compound	symmetry	theory	DOS(EF) [per eV per atom]
Ba3RhAu	P2_1/m, No. 11	r²SCAN	0.82